First-principles data

With r2SCAN, we obtain for La5Bi4Sb (Immm) an average DOS within approximately ±0.2 eV of the Fermi level of 0.076 states/eV per atom. Calculations on MnP-type NiGe with r2SCAN yield an average DOS within approximately ±0.2 eV of the Fermi level of 0.270 states/eV per atom.